Task: estimate the PBEsol ΔSCF on r2SCAN+rVV10 geometries result for a C atom (bonded to 3 H and Pt, and to Hf of the surface) of intact adsorbed Pt(MeCp)Me3 on clean m-HfO2(-111) (0.76 nm⁻² coverage) (remark: not checked against measurements).
Answer: core-level C 1s binding-energy shift (relative to C bonded to 3 H and Pt in gaseous Pt(MeCp)Me3) 0.06 eV